DFT results

DFT (PBEsol) gives the (10-10) surface of Mg3RuPd2Sn3 (P-62m) (19.7 Å film) (remark: doubtful) a density of states within about 0.2 eV of the Fermi level of 0.488 states/eV per atom.
DFT (PBEsol) gives FeCo$_{3}$Pt$_{4}$Ni$_{6}$ (Pm, no. 6) a mean distance from Co to its 12 nearest neighbours of 2.574 Å and a mean distance from Fe to its 12 nearest neighbours of 2.581 Å.